Calculated properties

Formula & Space group & Method & Reflectance (450 nm) [%] & Reflectance (550 nm) [%] & Reflectance (633 nm) [%] & Reflectance (650 nm) [%] \\
\hline
InZrRh$_2$ & Fm-3m & DFT-r2SCAN & 47 & 38 & 45 & 47 \\
Sr2CaAg2 & P4/mbm & DFT-r2SCAN & 61 & 63 & 72 & 73 \\
GaPtCa & Pnma & DFT-r2SCAN & 39 & 55 & 51 & 52 \\
Ru$_2$Te$_3$Se & Pm & r2SCAN+rVV10 & 47 & 47 & 48 & 49 \\